DFT results

Calculations on MgZr2Pd3 (P-3m1, trigonal) with r2SCAN yield a R(450 nm) of 37 %, a R(550 nm) of 44 %, a R(633 nm) of 49 % and a R(650 nm) of 50 %.

With r2SCAN+rVV10, we obtain for NaInZrBr6 (P-31c, trigonal) a V_zz at the Na nucleus of 0.133 ×10²¹ V/m², a quadrupole asymmetry parameter for sodium of 0.00, an abs(C_Q) for Na of 0.333 MHz, a highest zero-field quadrupole resonance frequency of the Na nuclei of 0.167 MHz, a V_zz at the In nucleus of 0.41 ×10²¹ V/m² and a quadrupole asymmetry parameter for indium of 0.00.

Calculations on Rh2FeAl (Fm-3m, cubic) with r2SCAN + spin-orbit coupling yield a spin-only saturation magnetization μ₀M_s of 0.99 T.

With HSE06, we obtain for Na3Tl2RuO6 (C2/m, monoclinic) a highest Ru on-site moment magnitude within atom-centered spheres of 0.88 μB.

With r2SCAN+rVV10, we obtain for Y2ScTe (Amm2) a mean Bader basin volume V_Bader of Y of 22.6 Å^3, a mean Bader basin volume V_Bader of Sc of 26.1 Å^3 and a mean Bader basin volume V_Bader of Te of 38.0 Å^3.

With r2SCAN+U+rVV10, we obtain for CsZnMnCl5 (C2/c, monoclinic) an electron effective mass at 10° from the normal to the ab plane of 0.48 mₑ, an electron effective mass along the b axis of 0.51 mₑ and an electron m* at 10° relative to the a axis of 0.64 mₑ.

With r2SCAN, we obtain for HfZr3Zn8 (P3m1) a bulk modulus of 116 GPa.

With r2SCAN+rVV10, we obtain for cubic CsGeBr3 (Pm-3m, cubic) a bulk/shear modulus ratio of 1.73, a longitudinal speed of sound of 3.34 km s⁻¹, a v_t of 1.91 km s⁻¹, an average speed of sound of 2.12 km s⁻¹, a Debye temperature θ_D of 197 K and a glass limit of κ_lat of 0.39 W/m-K.

With r2SCAN+rVV10, we obtain for MnHfTe4 (P2/m, monoclinic) a ρλ along the worst axis of 46.7 ×10⁻¹⁶ Ω m² and a spin polarization of the current of 45 %.

Calculations on RbMg(CO3)2 (C2/c, monoclinic) with r2SCAN yield a C 2p PDOS at E_F (states/eV/C atom) of 0.001 and an O 2p PDOS at E_F (states/eV/O atom) of 0.21.

With r2SCAN+rVV10, we obtain for Fr2Cu2Cl5 (Imma, orthorhombic) an E_f of -1.4 eV atom⁻¹.

Calculations on Sc2Co2Zn15 (R-3m) with r2SCAN yield a V_zz at the Sc nucleus of -0.33 ×10²¹ V/m², a quadrupole asymmetry parameter for scandium of 0.05, an abs(C_Q) for Sc of 1.75 MHz, a highest zero-field quadrupole resonance frequency of the Sc nuclei of 0.375 MHz, a V_zz at the Co nucleus of 1.27 ×10²¹ V/m² and a quadrupole asymmetry parameter for cobalt of 0.30.

Calculations on Ba2GaSn (P21/m) with r2SCAN yield a V_zz at the Ga nucleus of -2.91 ×10²¹ V/m², a quadrupole asymmetry parameter for gallium of 0.50, an abs(C_Q) for Ga of 12.0 MHz, a highest zero-field quadrupole resonance frequency of the Ga nuclei of 6.26 MHz, a V_zz at the Sn nucleus of -10.4 ×10²¹ V/m² and a quadrupole asymmetry parameter for tin of 0.91.

With r2SCAN+rVV10, we obtain for SnGeSe2 (Pmn2_1, orthorhombic) a mean Bader basin volume V_Bader of Sn of 23.5 Å^3, a mean Bader basin volume V_Bader of Ge of 20.4 Å^3 and a mean Bader basin volume V_Bader of Se of 28.7 Å^3.

Calculations on Ni2ZnGe2 (P-3m1) with r2SCAN yield an E_f of -0.2 eV atom⁻¹.

Calculations on CrVO4 (Imma) with r2SCAN+U yield a computed smallest direct band-gap energy E_g,dir of 1.35 eV.

With r2SCAN, we obtain for Sc2Ni3 (Immm, orthorhombic) an optical dielectric constant (real part, 633 nm) of -3.2 and an imaginary relative permittivity (2nk) at 633 nm of 23.

With r2SCAN, we obtain for Nb3RuIr2 (Cmmm, orthorhombic) a density of states at the Fermi energy of 0.85 per eV per atom.

With r2SCAN+rVV10, we obtain for RbK5Bi2 (P3m1, trigonal) a mean Bader basin volume V_Bader of Rb of 36.2 Å^3, a mean Bader basin volume V_Bader of K of 28.7 Å^3 and a mean Bader basin volume V_Bader of Bi of 88.1 Å^3.

With r2SCAN+U, we obtain for Bi3CoO7 (Ama2) a hole eff. mass (a direction) of 1.4 mₑ, a hole effective mass along b of 3.0 mₑ and a hole mass parallel to the c-axis of 3.9 mₑ.

Calculations on Gd2GeO5 (Pnma) with r2SCAN yield a valence-band effective DOS at 300 K of 3.1e+20 per cm³, an energy separation to the next valence band of the same spin of 0.01 eV and an E_VBM − E_VBM(opposite spin) of 0.06 eV.

Calculations on ScPd5Au2 (Pbam) with r2SCAN yield an optical dielectric constant (real part, 633 nm) of -5.1 and an imaginary relative permittivity (2nk) at 633 nm of 22.

Calculations on TaVRu (P4/nmm, tetragonal) with r2SCAN yield a crystallographic density D_x of 12.3 g cm⁻³.

Calculations on Y2Pd5Sn2 (P4/mmm, tetragonal) with r2SCAN yield a R(450 nm) of 49 %, a R(550 nm) of 52 %, a R(633 nm) of 63 % and a R(650 nm) of 65 %.